DFT results

| Crystal | System | Method | Remark | Result |
|---|---|---|---|---|
| p(2×2) asymmetric-dimer reconstruction of clean Si(100) | surface Si atom (bonded to 3 Si, and to Al of the adsorbate; 0.1 Å below the adsorbate-free surface's top heavy atom; one of 2 alike) beside reacted AlEt3 (split into C4H10Al (on Si) and C2H5 (on Si)), at a coverage of 0.85/nm² | HSE06 ΔSCF on r2SCAN+rVV10 geometries | its lab check passed, but had no case like this; other products may be lower | Si 2p3/2 core-level binding energy (CLBE, from the surface's pre-adsorption vacuum level, aligned to one measured peak) 103.70 eV; Si 2p3/2 binding energy shift relative to the substrate peak -0.59 eV |
| amorphous SiO2 with 4.1 Si-CH3 per nm² | surface Si atom (bonded to 2 O and C, and to C of the adsorbate; 1.8 Å below the adsorbate-free surface's top heavy atom) beside reacted AlMe3 (split into C2H6Al (on O) and CH3 (on Si)), coverage 0.69 per nm² | PBEsol ΔSCF on r2SCAN+rVV10 geometries | its lab check passed, but had no case like this; one small patch, and a learned potential made the glass; other products may be lower | Si 2p3/2 core-level binding energy (CLBE, from the surface's pre-adsorption vacuum level, aligned to one measured peak) 106.66 eV; Si 2p3/2 binding energy shift relative to the substrate peak -1.17 eV |
| bare NiSi(010), in the setting Pnma, whose b is the shortest axis | surface Si atom (bonded to 4 Ni and Si, and to S of the adsorbate; 0.1 Å above the adsorbate-free surface's top heavy atom) beside reacted SOCl2 (split into OS (on Ni and Si) and 2 × Cl (on Si)), coverage 0.89 per nm² | RPBE ΔSCF on r2SCAN+rVV10 geometries | its lab check passed, but had no case like this; the thin slab distorts; the surface is metastable, as it has a lower form; other products may be lower | silicon 2p3/2 electron binding energy below the Fermi level after calibration against a single experimental peak 99.52 eV; Si 2p3/2 binding energy shift relative to the substrate peak -0.15 eV |
| adsorbate-free (111) surface of CoSi₂ with Si/Co/Si as its top three atomic layers | surface Si atom (bonded to 3 Co and 2 Si, and to Al of the adsorbate; level with the adsorbate-free surface's top heavy atom; one of 2 alike) beside reacted AlMe2Cl (split into CH3AlCl (on Co and Si) and CH3 (on Si)), at a coverage of 0.91/nm² | RPBE ΔSCF on r2SCAN+rVV10 geometries | its lab check passed, but had no case like this; other products may be lower | silicon 2p3/2 electron binding energy below the Fermi level after calibration against a single experimental peak 98.79 eV; Si 2p3/2 binding energy shift relative to the substrate peak -0.71 eV |